Computed values

## amorphous Al2O3 on amorphous InGa3Zn2O8, Zn atom (bonded to 5 O at 1.90 to 2.12 Å; 3.6 Å into the amorphous InGa3Zn2O8 from the interface) in a stack
HSE06 results
remark: one small model of the interface
ground-state intrinsic atomic orbital (IAO) charge on the zinc atom: 1.52 e

## amorphous Al2O3/amorphous InGaZnO4 heterostructure, Zn atom (bonded to 3 O at 1.89 to 2.07 Å and 1 F at 2.09 Å; bonded to the added F; 1.8 Å into the amorphous InGaZnO4 from the interface) at an O vacancy with added F (charge +1; 2.3 Å into the amorphous InGaZnO4 from the interface) in a stack
HSE06 results
remark: one small model of the interface
ground-state intrinsic atomic orbital (IAO) charge on the zinc atom: 1.53 e